- low-density amorphous structure of InGaZnO4 at 4.75 grams per cubic centimetre, O atom (neighbours Ga at 1.76 Å (which has 4 O), Zn at 1.96 Å (3 O), Zn at 1.97 Å (3 O); 2.61 Å from the defect) at an O vacancy holding two H (charge 0; as two H on metals; the missing O was bonded to 1 In and 3 Zn; nearest metals Zn at 1.9 Å, In at 2.0 Å, Zn at 2.1 Å, Zn at 2.9 Å and Zn at 3.1 Å): r2SCAN (remark: such values missed their lab check; a learned potential made the glass) quadrupole coupling C_Q of ¹⁷O -3.50 MHz, field-gradient asymmetry η 0.53